Cu4PtIr3 (C2/m), Mn at the Cu position (Mn_Cu) (next to 6 Cu and 6 Ir), 1 in every 16 substituted; r2SCAN; energy of substitution -1.31 eV
Zn2Hf3Y2 (R3m), In at the Zn position (In_Zn) (next to 4 Hf, 4 Y and 3 Zn), 1 in every 8 substituted; HSE06 (remark: doubtful: it includes the strain energy of another functional's geometry); energy of substitution -0.13 eV
CrBa3O5 (I4/mcm); r2SCAN; highest spin moment of any atom 1.569 Bohr magnetons
ordered Mg0.5Zn0.5In2SiN4 (Amm2); vdW-DF3-opt2 (remark: doubtful: it includes the strain energy of another functional's geometry); formation energy per atom -0.53 eV/atom
alpha-Bi2O3 (P21/c); PBEsol; mh* (harmonic average over directions) 1.208 mₑ
ordered In0.125Ga0.625Al0.25N (C222), O at the N position (O_N) (next to 1 Al, 2 Ga and 1 In), 1 in every 16 substituted; HSE06 (remark: doubtful: it includes the strain energy of another functional's geometry); energy of substitution -0.75 eV
SnKFI2 (P21/m), nanosheet, 1 monolayer; HSE06+D3; CBM depth below vacuum 2.58 eV
Al2GaTi3, (100) surface slab, t_film ≈ 8 Å, surface ∥ parent {112}_tet, In replacing the outermost Al; PBEsol; N(E) within ~0.2 eV of EF 1.243 states/eV per atom
ordered ZrFe4Si0.5Ge1.5 (Amm2); HISS (remark: doubtful: the cell isn't fully relaxed); magnetic moment 1.67 μB/atom
Sr3Si5 (P31m), Ge at the Si position (Ge_Si) (8-fold site), 1 in every 15 substituted; PBEsol; N(E) within ~0.4 eV of EF 0.329 states/eV per atom
Fr2As3 (Fmmm); PET-MAD-S 1.6 (machine-learned potential); average volume per atom 43.1 A^3/atom
Ir4YMg (F-43m), Pt at the Ir position (Pt_Ir), doped with 25% platinum; HSE06; N(E) within ~0.4 eV of EF 0.568 states/eV per atom